Simulation summary

## Ag1 Pt2 S4 (space group I4₁/amd), Cl incorporated on the S sublattice (Cl_S), 1 in 16
r2SCAN+rVV10+SOC results
remark: doubtful: it includes the strain energy of another functional's geometry
substitution energy: -0.3 eV

## alpha-Nb₂C (space group Pnma), Sc incorporated on the Nb sublattice (Sc_Nb) (site 2 of 2), 1 in 16
r2SCAN meta-GGA results
substitution energy: 0.5 eV

## Ni3 Se4 V1 (space group P4̄3m), Cr incorporated on the vanadium sublattice (Cr_V), 1 in 4
PET-OMat-S (machine-learned potential) results
substitution energy: 0.6 eV

## Hf1 Pt1 Te8 Zr2 (space group P3m1), Se incorporated on the Te sublattice (Se_Te) (site 3 of 8), 1 in 32
r2SCAN+D3(BJ)+SOC results
remark: doubtful: it includes the strain energy of another functional's geometry
substitution energy: -0.7 eV

## Hf1 O8 Sn3 (space group P2), F incorporated on the O sublattice (F_O) (site 4 of 4), 1 in 16
r2SCAN meta-GGA results
substitution energy: 0.9 eV

## Au1 Ti4 Zn1 (space group P4/mmm), W incorporated on the Ti sublattice (W_Ti) (next to 8 Ti and 4 Zn), 1 in 16
HSE06 hybrid DFT results
substitution energy: 1.3 eV

## Al7 La2 Mg1 (space group P4̄m2), Pb incorporated on the Al sublattice (Pb_Al) (site 2 of 5), 1 in 28
PET-OMAD-S (machine-learned potential) results
substitution energy: 0.8 eV

## rutile GeO₂, Cu incorporated on the Ge sublattice (Cu_Ge), 1 in 8
DFT (PBEsol) results
substitution energy: 5.3 eV

## Cu2ZnGeTe4 (space group I-4), Nb substituting for Cu (site 2 of 2), 1 in 8
DFT (PBEsol) results
substitution energy: 1.6 eV

## w-BN (space group P63mc), Cl substituting for N, 1 in 36
SevenNet-l3i5+D3(BJ) (machine-learned potential) results
substitution energy: 4.6 eV

## Pb3 S1 Se3 Sn1 (space group Pmm2), Cl incorporated on the Se sublattice (Cl_Se) (site 2 of 3), 1 in 12
DFT (PBEsol) results
remark: doubtful
substitution energy: -0.4 eV

## Ba2BiTaO6 (space group R-3), Pb substituting for Bi, 1 in 4
MACE-MPA-0 (machine-learned potential) results
substitution energy: 0.4 eV

## pyrochlore Y₂V₂O₇, Mg incorporated on the vanadium sublattice (Mg_V), 1 in 8
DFT (PBEsol) results
substitution energy: -0.3 eV

## AgCu3Al6 (space group P3m1), Hg substituting for Al (site 2 of 6), 1 in 18
TM results
remark: doubtful: it includes the strain energy of another functional's geometry
substitution energy: 0.2 eV

## Ag4 Ge2 La3 Sn2 (space group C2/m), Al incorporated on the Sn sublattice (Al_Sn), 1 in 6
HSE06 hybrid DFT results
substitution energy: 0.7 eV

## Nb₂AlC MAX phase, F incorporated on the C sublattice (F_C), 1 in 8
DFT (PBEsol) results
substitution energy: 0.8 eV

## Ag1 Au9 In2 (space group P4/mmm), Pd incorporated on the Au sublattice (Pd_Au) (site 2 of 4), 1 in 18
MS-PBEl results
remark: doubtful: it includes the strain energy of another functional's geometry
substitution energy: -0.8 eV

## Heusler Co₂FeSi, Rh incorporated on the Co sublattice (Rh_Co), 1 in 16
DFT-LDA results
remark: doubtful: it includes the strain energy of another functional's geometry
substitution energy: 0.1 eV

## C5 N1 Ti3 V3 (space group P4/mmm), O incorporated on the C sublattice (O_C) (site 3 of 3), 1 in 20
r2SCAN+D3(BJ)-ATM results
remark: doubtful: it includes the strain energy of another functional's geometry
substitution energy: -4.3 eV

## Hf1 N2 Nb2 W1 (space group P4mm), S incorporated on the N sublattice (S_N) (next to 4 Hf, 1 Nb and 1 W), 1 in 8
DFT (PBEsol) results
substitution energy: 2.5 eV

## As1 Cu3 S2 Se2 (space group Fmm2), Sn incorporated on the As sublattice (Sn_As), 1 in 4
DFT (PBEsol) results
substitution energy: -1.1 eV

## Ag2 Ca5 Cd1 (space group Fmmm), Hg incorporated on the Ag sublattice (Hg_Ag), 1 in 8
r2SCAN+SOC results
remark: doubtful: it includes the strain energy of another functional's geometry
substitution energy: -0.8 eV

## Ba3 Bi1 O9 Ru2 (space group P3̄m1), N incorporated on the O sublattice (N_O) (next to 1 Ru), 1 in 18
OFR2 results
remark: doubtful: it includes the strain energy of another functional's geometry
substitution energy: 3.3 eV

## Cr4 Hf1 W1 (space group F4̄3m), Ti incorporated on the Cr sublattice (Ti_Cr), 1 in 16
BLYP results
remark: doubtful: it includes the strain energy of another functional's geometry
substitution energy: -0.1 eV